DFT results

According to r2SCAN+rVV10, the band of the umbrella of CH3 bonded to C (one mode per cell) at the reacting site before the step O-H* + O-Si(nPr)Cl2* → (O)2Si(nPr)Cl* + HCl (earlier: Si(nPr)Cl3 binds at O-H and loses Cl as HCl) on amorphous SiO2 with 4.1 OH/nm² (computational cell 1.5 nm² in area) (remark: not checked against measurements; one small patch, and a learned potential made the glass) has an infrared intensity (per cell, field normal to the surface) of 0.0 km/mol.